Simulation summary

When Ta₆S [P-1] is calculated with DFT-LDA, the calculated band gap is 0.00 eV. We ran HISS on Au₃Ni₅ [I-4m2] (ferromagnetic) and found that its magnetic moment is 0.58 μ_B/atom. When SbGaCl₆ [R-3] is calculated with DFT (PBEsol) (remark: without LO-TO splitting), the highest optical phonon frequency at Γ is 303 cm^-1. We ran DFT (PBEsol) on Ga2O6BrCl [R3m] and found that its Debye characteristic temperature from elastic data is 219.7 K.